First-principles data

| Compound | Space group | Case | Theory | Result | measured |
|---|---|---|---|---|---|
| Ni<sub>3</sub>Rh | Pm-3m | - | DFT-LDA | N(E) within ~0.4 eV of E<sub>F</sub> 1.804 states/eV per atom; spin polarisation near the Fermi level -25.44 %; largest local spin magnetic moment μ<sub>spin</sub> 0.550 Bohr magnetons | - |
| Cd<sub>2</sub>SnPbBi<sub>4</sub> | I-4 | - | MS-B86bl | N(E) within ~0.4 eV of E<sub>F</sub> 0.233 states/eV per atom; ΔH<sub>mix</sub> relative to CdSnBi<sub>2</sub> (I-42d) and CdPbBi<sub>2</sub> (I-42d) -0.351 meV per atom | - |
| MgNi3Sc4 | Im-3m | - | BEEF-vdW | N(E) within ~0.4 eV of E<sub>F</sub> 0.747 states/eV per atom; G<sub>VRH</sub> 45.04 GPa; Young's modulus (Voigt–Reuss–Hill average) 114.7 GPa; maximum zone-centre phonon frequency ω<sub>max</sub> of the modelled cell 368.8 cm⁻¹; ΔH<sub>mix</sub> relative to MgSc (Pm-3m) and NiSc (Pm-3m) 92.41 meV per atom; Poisson's ratio ν<sub>H</sub> in the Hill approximation 0.274 | - |
| MgCd<sub>2</sub>Nd | Fm-3m | - | r2SCAN-L | N(E) within ~0.4 eV of E<sub>F</sub> 1.422 states/eV per atom; spin polarisation near the Fermi level 65.82 %; largest local spin magnetic moment μ<sub>spin</sub> 3.206 Bohr magnetons | - |
| Pt5Se6Te4 | P3m1 | +1.5% uniaxial strain along [11-20] | r2SCAN+SOC | N(E) within ~0.4 eV of E<sub>F</sub> 0.316 states/eV per atom | - |
| Ta<sub>2</sub>NbV<sub>2</sub> | Amm2 | - | GGA-PBEsol | N(E) within ~0.4 eV of E<sub>F</sub> 1.510 states/eV per atom; maximum zone-centre phonon frequency ω<sub>max</sub> of the modelled cell 237.0 cm⁻¹; ΔH<sub>mix</sub> relative to Ta<sub>3</sub>V<sub>2</sub> (I4/mmm) and Nb<sub>3</sub>V<sub>2</sub> (I4/mmm) 3.291 meV per atom | - |
| Ti<sub>3</sub>TaO<sub>7</sub> | C222<sub>1</sub> | - | PBEsol+U | N(E) within ~0.4 eV of E<sub>F</sub> 0.251 states/eV per atom; spin polarisation near the Fermi level 48.37 %; largest local spin magnetic moment μ<sub>spin</sub> 0.792 Bohr magnetons | - |
| Cu<sub>4</sub>Ag<sub>4</sub>Ge | I4/mmm | - | HSE | N(E) within ~0.4 eV of E<sub>F</sub> 0.224 states/eV per atom; ΔH<sub>mix</sub> relative to Cu<sub>8</sub>Ge (I4/mmm) and Ag<sub>8</sub>Ge (I4/mmm) 88.81 meV per atom | - |
| TaNbNi | Ima2 | - | GGA-PBEsol | N(E) within ~0.4 eV of E<sub>F</sub> 0.984 states/eV per atom; G<sub>VRH</sub> 76.52 GPa; Young's modulus (Voigt–Reuss–Hill average) 205.8 GPa; maximum zone-centre phonon frequency ω<sub>max</sub> of the modelled cell 332.8 cm⁻¹; ΔH<sub>mix</sub> relative to Ta<sub>2</sub>Ni (I4/mcm) and Nb<sub>2</sub>Ni (I4/mcm) 1.157 meV per atom; Poisson's ratio ν<sub>H</sub> in the Hill approximation 0.345 | - |
| BaAgSn | C2 | - | MS2 | N(E) within ~0.4 eV of E<sub>F</sub> 0.387 states/eV per atom | - |
| awaruite (Ni<sub>3</sub>Fe) | - | - | DFT-LDA | N(E) within ~0.4 eV of E<sub>F</sub> 0.975 states/eV per atom; spin polarisation near the Fermi level -57.13 %; largest local spin magnetic moment μ<sub>spin</sub> 2.779 Bohr magnetons | ordered moment 2.97 μB (Cu3Au type, for Fe, ordered, neutron diffraction) |
| ordered TaSe<sub>0.75</sub>S<sub>1.25</sub> | P3m1 | - | r2SCAN+D3(BJ) | N(E) within ~0.4 eV of E<sub>F</sub> 0.457 states/eV per atom | - |
| TiNbVBi | I4/mmm | - | r2SCAN+SOC | N(E) within ~0.4 eV of E<sub>F</sub> 0.760 states/eV per atom; ΔH<sub>mix</sub> relative to Ti<sub>2</sub>VBi (P4/mmm) and Nb<sub>2</sub>VBi (P4/mmm) -4.156 meV per atom | - |
| In<sub>4</sub>N<sub>3</sub>Sb | Pmm2 | - | GGA-PBEsol | N(E) within ~0.4 eV of E<sub>F</sub> 0.171 states/eV per atom | - |
| AgPt | P4/mmm | 1 + 1 superlattice | HSE | N(E) within ~0.4 eV of E<sub>F</sub> 0.385 states/eV per atom | - |
| copper gallium telluride | Cm | - | BEEF-vdW | N(E) within ~0.4 eV of E<sub>F</sub> 0.230 states/eV per atom | - |
| Mg<sub>2</sub>ZnY<sub>2</sub>Mn | I4mm | - | GGA-PBEsol | N(E) within ~0.4 eV of E<sub>F</sub> 0.891 states/eV per atom; spin polarisation near the Fermi level -19.96 %; maximum zone-centre phonon frequency ω<sub>max</sub> of the modelled cell 291.3 cm⁻¹; largest local spin magnetic moment μ<sub>spin</sub> 3.718 Bohr magnetons | - |
| MgTi2O4 | Fd-3m | +2% biaxial strain in the (110) plane | r2SCAN+rVV10 | N(E) within ~0.4 eV of E<sub>F</sub> 0.609 states/eV per atom | - |
| ScSi2 | P21/m | - | r²SCAN | N(E) within ~0.4 eV of E<sub>F</sub> 0.378 states/eV per atom | - |
| La<sub>2</sub>NiPd<sub>3</sub>As<sub>4</sub> | C222 | - | optB88-vdW | N(E) within ~0.4 eV of E<sub>F</sub> 0.412 states/eV per atom | - |
| WTe3Se8 | R-3m | at 2 GPa | r2SCAN+SOC | N(E) within ~0.4 eV of E<sub>F</sub> 0.356 states/eV per atom | - |
| ditungsten boride | I4/mcm | - | r²SCAN | N(E) within ~0.4 eV of E<sub>F</sub> 0.506 states/eV per atom | - |
| Zr<sub>3</sub>Pd<sub>4</sub>P<sub>4</sub> | I-42m | - | rev-vdW-DF2 | N(E) within ~0.4 eV of E<sub>F</sub> 0.319 states/eV per atom | - |
| Ti<sub>3</sub>AlCN MAX phase | P-3m1 | - | r²SCAN | N(E) within ~0.4 eV of E<sub>F</sub> 0.397 states/eV per atom | - |